Relaxed structures from a DFT study of Zn on Al's site at the Al core of the 90° Shockley partial in AlAs (F-43m)

They can include metastable forms and reference structures, such as a clean host or a free molecule. Learned potentials proposed many of the starting structures, and made any amorphous part.

The defect in the dipole's cell (Al287As288Zn, charge +3), relaxed in r2SCAN:
576
Lattice="19.6482 -19.728 0.0167 22.0094 19.728 -0.0284 0 0 16.0645" pbc="T T T"
As 15.683 -13.563 0.012
As 22.637 -13.559 0.009
Al 18.007 -12.737 0.011
As 10.989 -10.281 0.021
As 17.978 -10.273 0.009
As 24.901 -10.253 0.006
Al 20.3 -9.453 0.007
Al 13.32 -9.439 0.009
Al 27.206 -9.444 0.004
As 20.339 -6.99 0.006
As 27.228 -6.994 0.007
Al 15.71 -6.17 0.006
Al 22.658 -6.161 0.004
Al 29.537 -6.206 0.024
Al 8.622 -6.143 0.009
As 15.836 -3.701 0.007
As 22.788 -3.698 -0.001
As 29.605 -3.742 0.017
Al 18.204 -2.883 0.002
As 3.429 -0.437 0.023
As 18.523 -0.429 0.02
Al 20.871 0.424 -0.003
As 35.48 2.828 0.009
As 21.179 2.872 -0.003
Al 23.519 3.713 -0.006
Al 37.804 3.704 -0.015
As 30.651 6.108 0.038
As 16.731 6.187 0.002
As 23.63 6.17 -0.001
Al 19.043 6.994 -0.003
Al 25.964 6.983 0.004
Al 32.989 6.957 0.003
As 12.16 9.444 -0.008
As 19.06 9.444 0.005
As 26.001 9.448 -0.001
Al 14.464 10.234 0.028
Al 21.364 10.274 -0.005
Al 28.329 10.267 0.01
As 21.322 12.735 -0.01
As 28.309 12.74 -0.009
Al 16.726 13.488 -0.003
Al 23.629 13.554 -0.015
Al 18.889 16.829 -0.025
Al 30.635 3.627 0.098
As 14.433 12.675 0.075
Al 31.923 -3.016 0.23
As 32.481 -0.609 0.743
As 34.783 -0.618 1.748
Zn 11.008 0.72 1.79
As 12.208 -3.581 1.921
As 28.847 -0.473 1.939
Al 24.36 0.428 1.933
As 10.96 3.076 1.941
Al 6.509 3.756 1.942
As 16.988 -16.847 2.012
Al 19.297 -16.015 2.015
As 19.178 -13.56 2.016
As 26.077 -13.532 2.002
Al 14.478 -12.772 2.021
Al 21.484 -12.734 2.014
As 14.475 -10.287 2.018
As 21.452 -10.278 2.012
As 28.339 -10.267 2.011
Al 16.811 -9.459 2.019
Al 30.653 -9.508 2.012
Al 9.825 -9.431 2.032
Al 23.757 -9.447 2.013
As 30.643 -7.08 2.017
As 16.853 -6.985 2.023
As 23.788 -6.992 2.009
As 9.834 -6.935 2.019
Al 19.193 -6.17 2.014
Al 26.096 -6.179 2.009
Al 12.173 -6.087 1.982
As 5.024 -3.697 2.018
As 19.323 -3.704 2.017
As 26.194 -3.719 1.999
Al 35.153 -3.049 2.017
Al 7.353 -2.883 2.031
Al 14.633 -2.88 1.979
Al 21.667 -2.867 2.002
Al 28.501 -2.93 2.016
As 7.003 -0.413 1.981
As 14.986 -0.414 2.048
As 22 -0.416 1.987
Al 4.59 0.427 1.985
Al 17.404 0.424 2.02
Al 39.332 0.43 1.968
As 4.251 2.873 1.995
As 17.716 2.868 2.005
As 24.684 2.875 1.99
Al 34.201 3.578 2.02
Al 20.049 3.702 2.002
Al 27.056 3.676 2
Al 13.239 3.833 2.022
As 27.136 6.144 2.007
As 34.15 6.074 2.002
As 20.161 6.157 2.007
As 13.298 6.252 2.002
Al 29.483 6.947 2.049
Al 8.715 7.029 1.978
Al 15.611 7.007 2.017
Al 22.479 6.993 2.006
As 15.615 9.442 2.032
As 29.51 9.434 2.02
As 22.515 9.454 2.005
Al 17.914 10.259 2.015
Al 24.835 10.275 2.005
As 17.872 12.71 2.015
As 24.806 12.741 1.997
Al 20.162 13.547 2
Al 27.126 13.561 1.998
As 20.045 16.005 1.985
Al 22.331 16.845 1.979
As 22.012 19.302 1.981
Al 32.936 -6.301 2.124
As 31.766 2.779 2.153
As 32.892 -3.867 2.267
Al 31.079 0.411 2.475
As 11.459 -0.37 3.917
As 38.128 -0.426 3.917
Al 27.696 0.415 3.894
Al 35.745 0.415 3.884
As 20.46 -16.855 4.019
Al 22.75 -16.017 4.02
As 15.681 -13.571 4.023
As 22.635 -13.567 4.022
Al 18.005 -12.744 4.022
Al 24.924 -12.734 4.017
As 10.99 -10.291 4.035
As 17.981 -10.282 4.021
As 24.887 -10.289 4.018
Al 20.301 -9.46 4.019
Al 27.185 -9.48 4.017
Al 13.314 -9.424 4.019
As 20.342 -6.998 4.016
As 27.184 -7.046 4.018
As 13.334 -6.927 4.006
Al 29.5 -6.332 4.024
Al 22.659 -6.166 4.014
Al 8.666 -6.086 4.032
Al 15.69 -6.134 4.023
As 29.49 -3.915 4.007
As 36.289 -3.771 4.047
As 15.777 -3.651 4.025
As 22.783 -3.707 4.007
As 8.675 -3.567 4.028
Al 3.802 -2.89 4.019
Al 18.168 -2.869 4.015
Al 25.102 -2.878 4.003
Al 11.108 -2.831 4.001
As 3.495 -0.426 4.003
As 18.479 -0.415 4.04
As 25.391 -0.423 3.971
Al 1.147 0.423 3.993
Al 20.863 0.422 4
Al 7.581 0.642 4.04
As 28.209 2.837 4.03
As 14.295 2.896 4.004
As 21.182 2.87 4.003
As 35.459 2.856 4.007
As 7.621 3.026 4.016
Al 16.621 3.705 4.021
Al 23.524 3.706 3.997
Al 37.801 3.696 3.985
Al 9.918 3.833 3.979
As 16.714 6.156 4.024
As 23.637 6.167 4.007
As 9.852 6.257 4.006
Al 32.99 6.944 4.018
Al 12.159 7.04 4.013
Al 19.027 6.978 4.017
Al 25.97 6.988 4.012
As 19.054 9.432 4.018
As 12.15 9.467 4.019
As 26.013 9.459 4.011
Al 14.469 10.219 4.048
Al 21.358 10.268 4.014
Al 28.344 10.288 4.021
As 21.32 12.729 4.008
As 28.343 12.777 4.007
Al 16.727 13.502 4.031
Al 23.626 13.551 4.003
As 23.509 16.014 3.989
Al 18.887 16.849 3.983
Al 13.883 0.469 4.064
Al 30.621 3.62 4.149
As 30.646 6.101 4.081
As 14.45 12.651 4.091
Al 31.701 -3.041 4.269
As 31.184 -0.624 4.803
As 28.871 -0.618 5.776
As 34.813 -0.481 5.924
Al 39.315 0.42 5.931
As 16.97 -16.855 6.021
Al 19.287 -16.026 6.026
As 19.17 -13.569 6.031
As 26.07 -13.516 6.04
Al 14.515 -12.734 6.032
Al 21.478 -12.743 6.031
As 14.492 -10.262 6.022
As 21.445 -10.286 6.029
As 28.337 -10.25 6.03
Al 23.748 -9.457 6.024
Al 30.65 -9.485 6.048
Al 9.826 -9.438 6.044
Al 16.824 -9.447 6.025
As 16.864 -6.98 6.015
As 23.774 -7.005 6.024
As 9.835 -6.941 6.042
Al 19.201 -6.167 6.019
Al 26.081 -6.207 6.026
Al 12.181 -6.11 6.037
As 26.154 -3.758 6.02
As 5.015 -3.707 6.026
As 19.329 -3.705 6.008
As 12.233 -3.609 6.049
Al 28.464 -3.037 6.004
Al 7.339 -2.893 6.021
Al 21.67 -2.868 6.011
Al 35.13 -2.944 6.036
As 21.997 -0.417 5.997
Al 4.549 0.429 6.03
Al 24.33 0.44 5.989
Al 10.97 0.655 6.022
As 4.238 2.877 6.019
As 17.734 2.868 6.02
As 24.666 2.884 6.011
As 10.997 3.041 6.032
Al 20.059 3.7 6.013
Al 27.025 3.698 6.014
Al 13.315 3.814 6.036
As 13.297 6.238 6.018
As 20.169 6.158 6.021
As 27.126 6.16 6.026
As 34.199 6.153 6.025
Al 8.708 7.046 6.016
Al 15.612 7.003 6.039
Al 22.485 6.99 6.017
As 29.505 9.447 6.036
As 22.518 9.451 6.02
Al 17.919 10.25 6.028
Al 24.837 10.27 6.019
As 17.884 12.697 6.028
As 24.803 12.736 6.011
Al 20.167 13.556 6.014
Al 27.123 13.552 6.013
As 20.049 16.018 5.995
Al 22.337 16.854 5.996
As 22.03 19.313 5.965
As 30.642 -7.052 6.054
Al 32.946 -6.291 6.111
Al 14.64 -2.811 6.059
As 6.922 -0.425 6.074
As 14.906 -0.343 6.137
Al 17.328 0.431 6.052
Al 34.279 3.69 6.05
Al 6.487 3.776 6.063
Al 29.471 6.967 6.065
As 15.616 9.44 6.055
As 32.911 -3.853 6.197
As 31.946 2.831 6.172
Al 32.597 0.454 6.487
As 25.543 -0.415 7.939
Al 27.932 0.421 7.908
Al 35.972 0.396 7.884
As 20.448 -16.857 8.034
Al 22.736 -16.018 8.047
As 15.684 -13.564 8.043
As 22.636 -13.561 8.039
Al 18.008 -12.739 8.041
Al 24.916 -12.693 8.04
As 17.979 -10.274 8.036
As 24.898 -10.248 8.034
Al 13.324 -9.451 8.037
Al 20.3 -9.453 8.036
Al 27.201 -9.433 8.035
As 13.367 -6.973 8.02
As 20.339 -6.99 8.032
As 27.226 -6.985 8.037
Al 15.715 -6.162 8.026
Al 22.658 -6.16 8.031
As 36.285 -3.791 8.024
As 15.844 -3.696 8.012
As 22.786 -3.696 8.023
As 29.604 -3.74 8.049
Al 3.824 -2.877 8.047
Al 10.859 -2.888 7.993
Al 18.208 -2.874 8.021
Al 25.11 -2.86 8.019
As 10.173 -0.484 7.959
As 18.555 -0.427 7.989
As 38.282 -0.433 7.971
Al 1.142 0.42 8.021
Al 20.885 0.426 7.994
As 35.482 2.828 8.04
As 7.638 2.921 8.04
As 21.191 2.874 8.02
As 28.237 2.858 8.001
As 14.422 3.035 8.042
Al 23.525 3.714 8.02
Al 37.808 3.703 8.016
Al 16.71 3.78 8.038
As 16.761 6.214 8.043
As 23.633 6.171 8.029
As 9.856 6.26 8.016
Al 12.166 7.027 8.034
Al 19.062 7.015 8.034
Al 25.965 6.982 8.035
Al 32.989 6.955 8.036
As 25.998 9.446 8.032
As 12.158 9.453 8.03
As 19.073 9.463 8.039
Al 21.375 10.288 8.029
Al 28.325 10.26 8.045
As 21.331 12.747 8.024
As 28.298 12.73 8.029
Al 16.728 13.491 8.03
Al 23.638 13.565 8.021
As 23.525 16.028 8.007
Al 18.893 16.831 8.008
As 10.99 -10.283 8.057
Al 8.609 -6.167 8.053
Al 29.538 -6.204 8.056
As 8.521 -3.7 8.058
As 3.512 -0.417 8.068
Al 7.92 0.478 8.129
Al 30.634 3.626 8.129
Al 9.879 3.838 8.059
As 30.65 6.107 8.07
Al 14.465 10.238 8.065
As 14.435 12.678 8.108
Al 31.923 -3.015 8.263
Al 13.966 0.644 8.27
As 32.48 -0.608 8.776
Al 11.677 0.641 9.514
As 34.784 -0.616 9.778
As 12.275 -3.611 9.929
As 16.99 -16.846 10.043
Al 19.301 -16.016 10.048
As 19.178 -13.56 10.047
As 26.064 -13.51 10.034
Al 21.485 -12.734 10.048
As 14.478 -10.291 10.05
As 21.451 -10.276 10.043
As 28.333 -10.245 10.04
Al 16.813 -9.461 10.046
Al 30.65 -9.499 10.049
Al 23.754 -9.443 10.045
As 16.857 -6.988 10.043
As 23.785 -6.987 10.04
Al 19.195 -6.169 10.041
Al 26.092 -6.172 10.04
Al 12.196 -6.103 10.003
As 19.328 -3.703 10.036
As 26.189 -3.712 10.031
Al 35.154 -3.046 10.049
Al 21.671 -2.863 10.029
Al 28.498 -2.928 10.047
Al 14.708 -2.836 10.008
As 28.84 -0.47 9.971
As 15.275 -0.431 10.042
As 22.016 -0.412 9.995
Al 17.553 0.419 10.033
Al 24.369 0.43 9.956
Al 39.348 0.432 9.993
As 4.226 2.87 10.035
As 17.78 2.874 10.037
As 24.689 2.878 10.02
As 10.986 2.961 10.013
Al 20.085 3.713 10.036
Al 27.059 3.679 10.032
Al 6.471 3.779 10.027
Al 13.249 3.839 10.016
As 27.139 6.147 10.04
As 34.151 6.073 10.035
As 20.183 6.168 10.04
As 13.305 6.261 10.049
Al 15.618 7.013 10.049
Al 22.494 7.003 10.039
Al 8.7 7.054 10.015
As 22.525 9.463 10.038
Al 17.918 10.265 10.047
Al 24.842 10.284 10.039
As 17.875 12.716 10.048
As 24.814 12.751 10.032
Al 20.166 13.553 10.033
Al 27.133 13.577 10.04
As 20.05 16.011 10.017
Al 22.337 16.85 10.014
As 22.036 19.309 10.001
Al 14.48 -12.774 10.053
Al 9.828 -9.426 10.068
As 30.643 -7.071 10.05
As 9.845 -6.928 10.057
As 5.038 -3.682 10.061
Al 7.356 -2.813 10.095
Al 4.645 0.43 10.094
Al 34.201 3.578 10.051
Al 29.485 6.95 10.082
As 15.62 9.449 10.067
As 29.514 9.437 10.053
Al 32.936 -6.296 10.158
As 7.021 -0.355 10.219
As 31.765 2.779 10.185
As 32.893 -3.863 10.3
Al 31.074 0.412 10.507
As 11.845 -0.406 11.769
As 38.131 -0.423 11.939
Al 27.691 0.417 11.929
Al 35.747 0.416 11.912
Al 27.179 -9.468 12.048
As 20.339 -6.993 12.049
As 27.18 -7.035 12.049
As 13.343 -6.934 12.038
Al 15.702 -6.151 12.05
Al 22.656 -6.162 12.048
As 29.488 -3.911 12.039
As 15.813 -3.679 12.049
As 22.779 -3.701 12.041
Al 18.198 -2.871 12.046
Al 25.098 -2.874 12.038
Al 11.2 -2.785 11.98
As 25.383 -0.418 12.008
Al 1.144 0.424 12.034
Al 14.124 0.422 11.999
Al 20.941 0.424 12.04
As 14.343 2.881 11.992
As 21.209 2.876 12.043
As 35.46 2.856 12.038
As 7.572 3.009 12.035
Al 16.643 3.709 12.027
Al 23.542 3.713 12.034
Al 37.803 3.697 12.017
Al 9.846 3.839 12.007
As 23.649 6.175 12.042
As 9.855 6.269 12.006
Al 19.037 6.984 12.044
Al 25.98 6.997 12.045
Al 12.154 7.05 12.043
As 19.059 9.436 12.05
As 26.024 9.47 12.044
Al 21.362 10.272 12.046
As 21.321 12.731 12.041
As 28.365 12.797 12.039
Al 23.627 13.555 12.037
As 23.508 16.015 12.024
Al 18.888 16.851 12.015
As 20.452 -16.853 12.058
Al 22.744 -16.018 12.065
As 15.682 -13.57 12.057
As 22.631 -13.565 12.057
Al 18.007 -12.743 12.054
Al 24.92 -12.727 12.057
As 10.992 -10.29 12.068
As 17.98 -10.279 12.053
As 24.883 -10.281 12.053
Al 20.301 -9.456 12.052
Al 13.318 -9.427 12.052
Al 29.498 -6.327 12.058
Al 8.686 -6.035 12.064
As 36.29 -3.769 12.079
As 8.724 -3.508 12.064
Al 3.8 -2.88 12.057
As 3.477 -0.423 12.062
As 18.603 -0.427 12.063
As 28.208 2.838 12.064
As 30.646 6.102 12.114
As 16.73 6.159 12.051
Al 32.991 6.945 12.051
As 12.152 9.477 12.053
Al 14.47 10.225 12.08
Al 28.355 10.305 12.053
As 14.452 12.655 12.124
Al 16.728 13.505 12.064
Al 30.621 3.621 12.182
Al 31.7 -3.039 12.302
Al 8.082 0.617 12.295
As 31.181 -0.622 12.835
Al 10.413 0.659 13.417
As 28.869 -0.617 13.81
Al 28.463 -3.036 14.038
Al 7.335 -2.832 14.05
As 34.814 -0.48 13.953
Al 24.338 0.441 14.04
Al 39.302 0.42 13.962
As 17.741 2.872 14.046
As 10.968 2.988 13.981
Al 20.069 3.705 14.046
Al 13.24 3.775 13.958
As 13.294 6.209 14.033
Al 22.489 6.992 14.049
Al 8.705 7.051 14.017
As 24.807 12.736 14.042
Al 20.162 13.551 14.046
Al 27.126 13.559 14.04
As 20.042 16.013 14.027
Al 22.329 16.851 14.027
As 22.006 19.31 13.993
As 16.965 -16.854 14.057
Al 19.283 -16.023 14.062
As 19.168 -13.566 14.066
As 26.069 -13.516 14.075
Al 14.515 -12.731 14.067
Al 21.477 -12.741 14.065
As 14.492 -10.258 14.06
As 21.443 -10.283 14.063
As 28.335 -10.245 14.055
Al 23.748 -9.456 14.061
Al 30.648 -9.481 14.079
Al 9.828 -9.427 14.074
Al 16.825 -9.448 14.061
As 16.864 -6.981 14.056
As 23.772 -7.003 14.059
As 30.642 -7.049 14.086
As 9.844 -6.929 14.067
Al 32.945 -6.289 14.143
Al 19.201 -6.167 14.059
Al 26.08 -6.207 14.062
Al 12.189 -6.094 14.061
As 26.152 -3.757 14.055
As 5.023 -3.708 14.051
As 19.332 -3.704 14.055
As 12.249 -3.598 14.069
Al 14.665 -2.883 14.078
Al 21.674 -2.866 14.054
Al 35.13 -2.943 14.068
As 6.83 -0.417 14.138
As 15.103 -0.431 14.064
As 22.008 -0.416 14.067
Al 4.532 0.424 14.096
Al 17.478 0.424 14.056
As 4.235 2.877 14.059
As 24.67 2.887 14.053
Al 27.028 3.701 14.051
Al 34.28 3.69 14.082
Al 6.493 3.77 14.058
As 20.172 6.161 14.053
As 27.129 6.164 14.06
As 34.199 6.153 14.057
Al 15.601 6.992 14.053
Al 29.473 6.973 14.097
As 15.612 9.431 14.084
As 22.52 9.452 14.052
As 29.51 9.453 14.067
Al 17.914 10.244 14.058
Al 24.839 10.272 14.051
As 17.88 12.691 14.059
As 32.911 -3.852 14.228
As 31.946 2.832 14.204
Al 32.598 0.454 14.517
As 10.534 -0.348 15.765
Al 27.935 0.421 15.946
Al 35.968 0.395 15.917
Al 10.872 -2.791 15.996
As 25.546 -0.416 15.986
As 38.275 -0.436 16.005
Al 8.115 0.441 16.016
As 7.662 2.884 16.033
As 28.239 2.858 16.036
As 14.315 3.033 16.037
Al 9.874 3.851 15.978
As 9.852 6.27 16.021
Al 12.163 7.016 16.041
As 23.514 16.016 16.036
As 20.446 -16.854 16.071
Al 22.738 -16.015 16.07
Al 24.923 -12.699 16.069
As 13.356 -6.955 16.062
As 36.282 -3.794 16.056
As 8.551 -3.669 16.063
Al 3.812 -2.887 16.061
Al 25.111 -2.862 16.057
Al 1.09 0.418 16.059
Al 14.354 0.652 16.055
Al 16.669 3.75 16.052
